HSE06 on r2SCAN geometries run on a-InGaZnO4 obtained at a quenching rate of 3 K ps⁻¹, Ga atom (bonded to 4 O; 3.79 Å from the defect) at an O vacancy holding one H (charge -1; as H on metal; the missing O was bonded to 2 In and 1 Zn; nearest metals Zn at 1.4 Å, Ga at 1.5 Å, In at 2.4 Å, Zn at 2.9 Å and Zn at 3.5 Å) (remark: such values missed their lab check; a learned potential made the glass; metals trap two of the electrons, and in HSE06 such forms are almost never as stable as charge +1) finished: quadrupole coupling C_Q of ⁷¹Ga = 12.9 MHz
r2SCAN run on amorphous InGaZnO_x (In/Ga/Zn molar ratio 2/1/2), Ga atom (with a share of the trapped electrons; neighbours O at 1.88, 1.90 and 1.96 Å; nearest metal In at 2.73 Å; 1.24 Å from the defect) at an O vacancy (charge 0; the missing O was bonded to 1 In and 2 Ga; nearest metals Ga at 1.2 Å, In at 1.9 Å, Ga at 2.1 Å, Ga at 3.3 Å and Zn at 3.4 Å) (remark: such values missed their lab check; a learned potential made the glass; it may ionize in a larger cell) finished: quadrupole coupling C_Q of ⁷¹Ga = -22.4 MHz, field-gradient asymmetry η = 0.73
r2SCAN run on amorphous InGaZnO_x (In/Ga/Zn molar ratio 1/3/2), Ga atom (bonded to 6 O; 2.57 Å from the defect) at interstitial H (charge +1; as a hydroxyl; nearest metals Zn at 2.4 Å, Zn at 2.5 Å, Ga at 2.6 Å, Zn at 2.7 Å and In at 2.7 Å) (remark: such values missed their lab check; a learned potential made the glass) finished: quadrupole coupling C_Q of ⁷¹Ga = 26.2 MHz, field-gradient asymmetry η = 0.32
r2SCAN with semicore states run on amorphous InGaZnO_x (In/Ga/Zn molar ratio 2/1/1), Ga atom (bonded to 4 O at 1.82 to 1.89 Å), pristine structure from quench run 3 (remark: such values missed their lab check; a learned potential made the glass) finished: quadrupole coupling C_Q of ⁷¹Ga = 8.6 MHz
LAK on r2SCAN geometries run on amorphous Ga2O3, Ga atom (bonded to 4 O and 1 H; to 5 O without the defect; 1.77 Å from the defect) at an O vacancy holding one H (charge +1; as H on metal; the missing O was bonded to 3 Ga; nearest metals Ga at 1.8 Å, Ga at 1.9 Å, Ga at 2.4 Å, Ga at 3.3 Å and Ga at 3.6 Å) (remark: such values missed their lab check; a learned potential made the glass) finished: quadrupole coupling C_Q of ⁷¹Ga = 9.8 MHz
r2SCAN with semicore states run on amorphous InGaZnO_x (In/Ga/Zn molar ratio 4/1/1), Ga atom (bonded to 5 O at 1.88 to 2.00 Å), pristine structure from quench run 2 (remark: such values missed their lab check; a learned potential made the glass) finished: quadrupole coupling C_Q of ⁷¹Ga = 8.1 MHz
LAK on r2SCAN geometries run on amorphous InGaZnO_x (In/Ga/Zn molar ratio 1/3/6), Ga atom (bonded to 4 O; 3.19 Å from the defect) at an O vacancy holding one H (charge -1; as H on metal; the missing O was bonded to 1 In, 2 Ga and 1 Zn; nearest metals Ga at 1.7 Å, Ga at 1.7 Å, Zn at 1.9 Å, In at 2.6 Å and Ga at 3.2 Å) (remark: such values missed their lab check; a learned potential made the glass; metals trap two of the electrons, and in HSE06 such forms are almost never as stable as charge +1) finished: quadrupole coupling C_Q of ⁷¹Ga = 9.5 MHz
HSE06 on r2SCAN geometries run on amorphous InGaZnO_x (In/Ga/Zn molar ratio 2/2/1), Ga atom (bonded to 4 O at 1.84 to 1.93 Å), pristine structure from quench run 6 (remark: such values missed their lab check; a learned potential made the glass) finished: quadrupole coupling C_Q of ⁷¹Ga = 12.8 MHz